Calculated properties

binary-encounter-Bethe (BEB) theory on G0W0 levels//ωB97X-D3(BJ) gives gaseous SiH2(SMe) (name: dihydrido(methanethiolato)silicon) (remark: not checked against measurements) an energy of the electron-impact ionisation cross-section maximum of 60 eV.

r²SCAN gives a Zn atom (bonded to 4 O; 3.75 Å from the defect) at an O vacancy (charge +2; the missing O was bonded to 4 Zn; nearest metals Zn at 1.9 Å, Zn at 1.9 Å, Zn at 2.1 Å, Zn at 2.3 Å and Zn at 3.4 Å) in amorphous InZnO_x (In/Zn = 1/5) (remark: not checked against measurements; a learned potential made the glass; includes a lasting rearrangement of the glass; without the cell's charged background, about 0.2 eV higher per unit of positive charge; with the core hole its sign may differ) an initial-state Zn 1s core-level binding energy shift relative to the Zn average in the defect-free film of 0.80 eV and a Zn 1s BE shift (initial state only, same atom, defective minus pristine) of 0.29 eV.

ωB97X-D3(BJ) gives the gas-phase protolysis Cu(hfac)(vtms) + H2O2 → Cu(vtms)(OOH) + Hhfac (Hhfac: hexafluoroacetylacetone (enol), hfac: hexafluoroacetylacetonate, vtms: vinyltrimethylsilane, SiC5H12) a reacting Cu-O bond length in reactant 1 of 1.97 angstrom, a Mayer bond index for the Cu-O bond that reacts in the first reactant of 0.84, a net charge on the Cu atom in reactant 1 by Hirshfeld partitioning of 0.46 e, a length of the reacting H–O bond in the second reactant of 0.97 angstrom and a Mayer's bond order for the reacting hydrogen-oxygen bond in the second-listed reactant of 0.98.

PBEsol predicts that wurtzite-structure GaN with 33.3% of its cation sites occupied by Lu ((0001) layer biaxially strained by +2%, one quasi-random Ga32Lu16N48 structure, one polar domain) (remark: not checked against measurements) has a piezoelectric stress constant e33 of 2.32 C/m², a piezoelectric stress constant e31 of -0.51 C/m², a piezoelectric stress constant e15 of -0.17 C/m² and an effective piezoelectric stress coefficient e31,f of a clamped film of -1.88 C/m².

optB88-vdW//rev-vdW-DF2 predicts that SiCl2N(CH3)2 on Si-terminated HfSi(210) (b < c < a setting) (remark: the same calculation in rev-vdW-DF2 missed its lab check; some starts fell apart, so it may be short-lived) has a formation energy relative to CH4(g), NH3(g), SiH4(g), HCl(g) and H2(g) of -2.39 eV.

RPBE ΔSCF on r2SCAN+rVV10 geometries predicts that a C atom (bonded to H and 2 C; one of 3 alike) of intact adsorbed pyridine on clean Al(111) surface (θ = 0.91 nm⁻²) (remark: not checked against measurements; a charge-transfer final state, so the main line may lie higher) has a core-level C 1s binding-energy shift (relative to C bonded to H and 2 C in gaseous pyridine, a mean over 3 such atoms, after adding the adsorbate-free surface's work function) of -1.76 eV.

r2SCAN+rVV10 predicts that a gain peak (mostly the O-H stretch of hydrogen-bonded OH bonded to two Hf) in the infrared difference spectrum (after less before, reacting groups only, field normal to the surface, 20 cm-1 line width) of the step O-H* + O-MoO2Cl* → (O)2MoO2* + HCl (earlier: MoO2Cl2 binds at O-H and loses Cl as HCl) on hydroxylated (001) face of monoclinic-phase HfO2 with bridge-bonded OH at an areal density of 7.6 nm⁻² (1.1 nm² per periodic cell) (remark: not checked against measurements; the product may have lower forms) has a ΔI_IR gained per cell (equal-height single line) of 4.4 km/mol.

rev-vdW-DF2 predicts that the band of the skeletal bend at CH bonded to two C and Ru (mixed with the bend of CH bonded to two C and Ru; skeletal bend at Ru bonded to five C and four W; the higher in wavenumber of 2 such; 2 modes per cell) at the reacting site after the step RuCp2 → Ru(C5H5)* + C5H5* on clean W(110) surface (1.1 nm² per periodic cell) (remark: such values missed their lab check in r2SCAN+rVV10; the product may have lower forms) has an intensity-weighted band centre (harmonic) of 811 cm^-1.

r²SCAN predicts that W substituting for Ni at the Σ5 (310)[001] symmetric tilt grain boundary in NiAl with the CsCl structure (Γ = 1/0.78 atoms/nm²) (remark: not checked against measurements; the host has moments that may be an artifact) has an E_seg^FS (substitutional in bulk NiAl → as-cleaved surface site, negative = bound) of 0.14 eV.

ωB97M-V//r2SCAN+rVV10 gives the reaction Ga* + 3 F* + 2 NH3(g) → Ga vacancy + GaF3(NH3)2(g) at a top Ga atom (originally bonded to 5 F) on amorphous form of GaF3 (1.39 nm² slab cell) (remark: not checked against measurements; one site of one small amorphous model) a total reaction energy per atom removed of 0.37 eV.

HSE06 predicts that a P substitutional on Se in ordered Mg0.125Zn0.875Se in #216 (ordered alloy, 16e, local environment 3Zn+1Mg, average bond 2.47 Å) (remark: a lower state may be missing; a further charge may be stable; not checked against measurements) has a highest stable charge q of 1 e and a minimum stable charge q_min of -1 e.

r2SCAN+rVV10 gives a free-standing wurtzite (P6_3mc) GaN(0001) slab with 6 cation layers ((2×2) surface cell, 1 N³⁻ per 35 Å² transferred from the negative to the positive polar face) (remark: not checked against measurements) an effective coordination number in cation layer 1, counted from the positively polarized surface of 3.7, an effective coordination number in cation layer 2, counted from the positively polarized surface of 3.9, an effective coordination number in cation layer 3, counted from the positively polarized surface of 4.0, an effective coordination number in cation layer 4, counted from the positively polarized surface of 4.0, an effective coordination number in cation layer 5, counted from the positively polarized surface of 4.0 and an effective coordination number in cation layer 6, counted from the positively polarized surface of 3.1.

r2SCAN ΔSCF on r2SCAN+rVV10 geometries predicts that a Cl atom (in Cl2HSi; bonded to Si) of reacted SiHCl3 (split into Cl2HSi (on Cu and O) and Cl (on Cu)) on pristine Cu2O (111) facet (θ = 0.81 nm⁻²) (remark: not checked against measurements; another termination may be more stable; the surface is metastable, as it has a lower form; includes a rearrangement of the slab; other products may be lower; less sure, as electrons probably drifted into a level that the hole pulls down) has an E_B(Cl 2p3/2) − E_B(Cl 2p3/2, Cl bonded to Si in SiHCl3 gas) of -0.98 eV and a core-hole screening part of the Cl 2p3/2 CLS relative to Cl bonded to Si in an isolated SiHCl3 molecule of -1.46 eV.

B3LYP-D4/C-PCM predicts that the second activated complex formed as H3PO4 splits the titanium–oxygen bond of Ti(OH)3-OTi(OH)3 (a cluster mimicking TiO2) in aqueous solution (no further explicit waters, etchant at 1 mol/L, a path on which the metal first binds the new group; at this point: Ti-O forms) has a length of the Ti–O bond to the leaving group of 1.845 angstrom, an imaginary frequency magnitude of 69 cm^-1, a Ti-O distance (forming bond) of 2.859 angstrom and an angle between the forming bond and the leaving-group bond of 85 °.

LDA predicts that a perovskite BaTiO3/CaTiO3 (110) superlattice (1 and 1 cation planes in turn, stress-free, space group Amm2, pseudocubic axes a ≤ b) (remark: not checked against measurements; functionals give different forms of the perovskite cell; the cell is polar, so this may be a frozen ferroelectric's response) has an ionic polarization calculated from formal charges of 46.9 μC cm⁻².

r²SCAN gives a Ga atom (bonded to 4 O; 3.65 Å from the defect) at interstitial H (charge +1; as a hydroxyl; nearest metals Ga at 2.4 Å, Zn at 2.7 Å, In at 2.7 Å, Ga at 2.8 Å and In at 3.2 Å) in amorphous In-Ga-Zn oxide (In:Ga:Zn = 3:2:1) (remark: such values missed their lab check; a learned potential made the glass) a ⁷¹Ga quadrupolar coupling constant C_Q of 12.8 MHz and an electric-field-gradient (EFG) asymmetry η of 0.64.

rev-vdW-DF2//r2SCAN+rVV10 predicts that the reaction In(OiPr)2* + F* + iPrOH(g) → In(OiPr)3* + HF(g) at a top In atom (originally bonded to 6 F) on InF3 (01-12) (1.17 nm² slab cell) (remark: not checked against measurements; a state may be metastable) has a reaction energy for uptake of the ligand of 0.54 eV.

ωB97X-D3(BJ) gives the gas-phase protolysis SiH2I2 + (CH3)3CNH2 → SiH2INHC(CH3)3 + HI a distance between the newly bonded Si and N atoms in the first product of 1.70 angstrom, a MBO of the newly formed Si–N bond in product 1 of 1.23, a Hirshfeld atomic charge of silicon in product 1 of 0.32 e, a length of the new hydrogen–iodine bond in the second reaction product of 1.61 angstrom and a Mayer bond order (MBO) of the newly formed H–I bond in the second product of 0.99.

r2SCAN+rVV10 on rev-vdW-DF2 geometries predicts that an ordered monolayer of the thiol C11H22S (R-SH → RS* + ½ H2, R = undec-10-enyl) on bare Cu(100) (5.26 molecules per nm², 2 per cell) (remark: not checked against measurements) has a surface work function prior to functionalisation of 4.66 eV.

r2SCAN+rVV10 gives P42/nmc tetragonal Hf0.25Zr0.75O2, La on 12.5% of cation sites, compensating O vacancies on 3.12% of O sites (fully relaxed, single Zr21Hf7La4O62 SQS) (remark: not checked against measurements; the tetragonal cell is distorted, and is tetragonal only on average) an ε_∞ (mean) of 4.92.

B3LYP-D4/C-PCM gives the first transition state in the aqueous oxidation of the Si-H bond of SiH(GeH3)2-H (a cluster model of SiGe) by H2O2 with F⁻ (3 further explicit waters, etchant at 1 mol/L, its parts already together, multistep oxidation; at this point: Si-O forms and 2 H transfers) a length of the Si–H bond to the leaving group of 1.485 angstrom, an imaginary frequency magnitude of 121 cm^-1, a Si-O distance (forming bond) of 2.260 angstrom and an angle between the forming bond and the leaving-group bond of 80 °.

DD-PBE0 on HSE06 geometries predicts that the complex formed by a vanadium substitutional on Si and a Si-on-C antisite in 4H-silicon carbide (4H, q = -1, S = 1, kk configuration (quasi-cubic C and Si sites), C3v symmetry) has a combined contribution of all carbon atoms to the net spin magnetisation of 0.17 electrons, a combined contribution of all silicon atoms to the net spin magnetisation of 0.20 electrons and a combined contribution of all vanadium atoms to the net spin magnetisation of 1.64 electrons.

ωB97M-V//r2SCAN+rVV10 predicts that Cl2 adsorbed on Si0.5Ge0.5(100) with OH on the Si and H on the Ge of each dimer, on alternate sides of the row (coverage 0.82 per nm², reacted: split into Cl (on Ge) and Cl (on Si), 1 Cl-Cl bond opened) (remark: not checked against measurements; one random arrangement of the alloy; other products may be lower) has an adsorption energy of the reacted state relative to the gas-phase molecule (negative if exothermic) of -3.83 eV.

PBEsol on r2SCAN geometries predicts that interstitial Mn in NiSi2 in Fm-3m (remark: not checked against measurements) has a heat of solution of Mn from bulk manganese of -0.02 eV.

HSE06 gives O vacancy decorated with 2 H atoms near the amorphous HfO2/amorphous SiO2 interface (distance from interface 1 into the amorphous HfO2: 1.2 Å) (remark: one site in one model; the passivant doesn't stay bonded at the defect) a net spin moment of the cell at charge +4 of 0.00 μB.

PBEsol gives wurtzite-structure Al0.75Sc0.25N containing 4.17 at.% calcium and 4.17 at.% silicon relative to total cations (stress-free, single Al32Sc12Si2Ca2N48 special quasirandom structure, collective polarization reversal through the hexagonal-BN-like intermediate) (remark: the same calculation in r2SCAN+rVV10 missed its lab check; real films switch at far lower fields) an intrinsic coercive field for forward switching, from the steepest slope of the energy path of 15.3 MV/cm and a theoretical intrinsic coercivity from the steepest slope of the polarization-reversal path, backward of 13.4 MV/cm.

rev-vdW-DF2 predicts that RuF5(ads) on RuAl(100) (Al-term., 2.8 CH3CH(CH2)CH3/nm² preadsorbed) (slab cell with a surface area of 1.07 nm²) (remark: this method missed its lab check on clean surfaces; it may split as it lands) has an energy of adsorption (negative = exothermic) of -8.53 eV and a weakening of adsorption relative to the clean surface (positive if weaker) of 0.39 eV.

rev-vdW-DF2 predicts that RhCp(CO) adsorbed on Rh(100) (remark: a ligand is bound by another atom than usual; an adsorbate's ring lies on the surface, and has nearly left its metal) has a net Bader charge of the adsorbate of -0.49 e, a work function change upon adsorption at one adsorbate per 1.16 nm² of -0.68 eV and an ω_max of the adsorbate (harmonic) of 3067 cm^-1.

HSE06 gives the oxygen-vacancy–hydrogen complex near the interface of SiO2-capped polar GaN (5.8 Å deep in a-SiO2 on Ga-face GaN (0001), interface 1) (remark: one site in one model; shallow levels aren't counted; the passivant doesn't stay bonded at the defect; the defect moves or rebonds away from this site) a lowest-energy charge state with the Fermi level at the GaN valence band edge of 3 e and a thermodynamically stable charge state at E_F = E_CBM in GaN of -1 e.

r²SCAN gives an O atom (bonded to 3 Ga; 3.64 Å from the defect) at interstitial H (charge -1; as H on metal; nearest metals Zn at 1.7 Å, Ga at 1.8 Å, Zn at 3.1 Å, Zn at 3.2 Å and Ga at 3.2 Å) in amorphous GaZnO_x (Ga/Zn = 1/1) (remark: not checked against measurements; a learned potential made the glass; usually not the lowest form at this charge; without the cell's charged background, about 0.2 eV higher per unit of positive charge; with the core hole its sign may differ) an initial-state O 1s core-level binding energy shift relative to the O average in the defect-free film of -0.03 eV and an O 1s BE shift (initial state only, same atom, defective minus pristine) of -0.07 eV.

HSE06 on r2SCAN geometries predicts that V interstitial at the perfect 60° dislocation in Si (silicon) in #227 (Burgers vector 1/2⟨110⟩, line along ⟨110⟩, glide plane (111), core structure: glide set, with a 5/7 ring and its core atoms paired along the line, one defect per 15.4 Å of line) (remark: the same calculation in r2SCAN missed its lab check) has a defect–dislocation binding energy at E_F = E_V + 0.23 eV, positive for attraction of 0.31 eV and a defect–dislocation binding energy at E_F = E_V + 0.73 eV, positive for attraction of 0.32 eV.

r2SCAN+rVV10 + harmonic transition-state theory on rescaled r2SCAN geometries and vibrations predicts that I(i) migration in Ni3Si (trinickel silicide) in #221 (in its equilibrium configuration I kicks out a host Si atom and occupies its site) (remark: not checked against measurements; the lowest interstitial has a host atom off its site, which may take a high barrier to reach; the whole cell distorts with the interstitial, so it may depend much on the cell's size; the small cell strains the interstitial, raising its energy; the small cell strains the saddle, raising its energy; one saddle of the network is mostly a move of host atoms, with an assumed prefactor; a lower path may have been missed; most of the impurity would be trapped at vacancies, so a measured diffusivity would be lower; reaching this path from the most stable site may cost more) has a log₁₀[D(100 °C)/(m² s⁻¹)] of -36.7, a log₁₀[D(400 °C)/(m² s⁻¹)] of -24.0, a log₁₀[D(800 °C)/(m² s⁻¹)] of -18.1, an activation energy for diffusion from the Arrhenius slope at 400 °C of 2.12 eV and a log₁₀ of the diffusivity prefactor in m²/s at 400 °C of -8.1.